Computed values

* ScLaAgCu [F-43m]: LDA formation energy -0.12 eV per atom
* TaVMoIr [F-43m]: HSE06 density of states within about 0.2 eV of the Fermi level 0.644 states/eV per atom, mean Fermi velocity 3.589 10⁵ m/s
* Ta4SbC2As [P-6m2]: MACE-MPA-0 (machine-learned potential) lowest optical phonon at the zone centre (negative if imaginary) 51.13 cm⁻¹
* Pt3Sb [P63/mmc], in the unit cell of Rh3Sb: r²SCAN mean distance to the nearest neighbour 2.747 Å, mean distance from the Pt site to its 12 nearest neighbours 2.778 Å
* Na2TiCrS4 [P2/m], on the lattice of Na2TiCrSe4: HSE06 net magnetic moment 0.50 μB per atom
* PdAl [Pmmn], in the unit cell of NiAl: PET-OMat-S (machine-learned potential) lowest optical phonon at the zone centre (negative if imaginary) 115.3 cm⁻¹
* MgCu2SiOTe3 [Cm]: LDA volume 21.0 Å³ per atom
* Fe2Co [P-3m1], +3% biaxial strain in the (0001) plane: LDA density of states within about 0.2 eV of the Fermi level 0.564 states/eV per atom, spin polarisation near the Fermi level -31.31 %, largest spin moment on one atom 2.646 μB
* Rb2GeClBr3 [Immm]: PBEsol mean electron effective mass 0.16 electron masses
* Ca2CN2O [R-3m]: MS1 hole mass (harmonic mean over directions) 1.117 m_e
* Mg2Cd2BeSe5 [Imm2]: HSE06 (remark: without LO-TO splitting) highest zone-center phonon frequency 480 cm⁻¹
* Ca3NSb [P63/mmc]: WC (remark: doubtful: the result may owe much to the strain of another method's geometry) calculated band gap 0.66 eV